First-principles data

Bi2MgSr2 in Cmc21 by hybrid DFT (HSE06) -> calculated band-gap energy 1.0 eV
AgLaOTe in P4/nmm by an optimally tuned hybrid with spin-orbit coupling -> calculated band-gap energy 2.4 eV
Li12U3WN12 in Im-3m by hybrid DFT (HSE06) -> calculated band-gap energy 1.0 eV
YSi9O2 in P-3m1 by hybrid DFT (HSE06) -> calculated band-gap energy 1.1 eV
Ga2Al2Sb3As in C2 by r2SCANh -> calculated band-gap energy 1.4 eV
Cu7CaO8 in P42/m by r2SCAN+U -> calculated band-gap energy 0.7 eV
Sn2BeMgP4 in I-4 by DD-r2SCANH with spin-orbit coupling -> calculated band-gap energy 1.9 eV
LuScAl2O6 in Pmc21 by r2SCANh -> calculated band-gap energy 6.0 eV
PtSiS in R3m by DD-r2SCANH with spin-orbit coupling -> calculated band-gap energy 1.1 eV
HgCd2SeS2 in Imm2 by hybrid DFT (HSE06) -> calculated band-gap energy 1.2 eV
orthorhombic TiLa2O5 by HSE06+D3 -> calculated band-gap energy 5.2 eV
ordered Hf0.5Ti0.5O2 in I41/a, no spin by DFT (r2SCAN) -> calculated band-gap energy 3.7 eV; vs experimental value: Hf0.5Ti0.5O2 (orthorhombic, Pbcn): optical gap 3.42 eV (film, annealed, indirect allowed transition, XPS Hf:Ti 0.38:0.62, optical absorption)